Computed values

Compound & Functional & Result \\
\hline
AuSn(10$\bar{1}$0) (P6$_3$/mmc) on InSe(0001) (P6$_3$/mmc) & r2SCAN+rVV10 & shortest distance across 2.97 Å; interface dipole -0.03 eV \\
C(111) (Fd$\bar{3}$m) on SnSe(010) (Cmcm) & r2SCAN+rVV10 & shortest distance across 2.16 Å \\
Ag(111) (Fm$\bar{3}$m) on Se(10$\bar{1}$0) (P3$_1$21) & r2SCAN+rVV10 & shortest distance across 2.60 Å; interface dipole 0.15 eV \\
Fm-3m Co2MnSi(110) on R-3m Ba3V2O8(01-12) & r2SCAN+rVV10 & shortest distance across 1.94 Å; interface dipole 1.64 eV \\